InGaZnO4 (amorphous, low density, 5.24 g/cm³), Zn atom (neighbours O at 1.93, 1.94 and 1.99 Å; H at 1.72 Å; nearest metal Zn at 2.88 Å; 1.72 Å from the defect) at an O vacancy holding two H (charge 0; as two H on metals; the missing O was bonded to 2 In and 2 Zn; nearest metals Zn at 2.1 Å, In at 2.2 Å, Zn at 2.6 Å, In at 3.2 Å and Ga at 3.4 Å)
functional: LAK ΔSCF on r2SCAN geometries
remark: not checked against measurements; a learned potential made the glass; includes a lasting rearrangement of the glass
Zn 2p XPS binding energy shift vs. the mean over Zn atoms in the defect-free film: -0.14 eV